First-principles data

formula & symmetry & case & theory & mean density of states in a window of roughly ±0.2 eV centred on E$_{F}$ [states/eV per atom] \\
\hline
L11 PtCu & R-3m & (10-10) surface, 4.7 Å film & DFT-r2SCAN & 0.832 \\